Calculated properties

1. Hf6CoPt in Pm-3, #200: RPA@r2SCAN energy of mixing from Hf3Pt and Hf3Co in the Pm-3n structure -2.775 meV/atom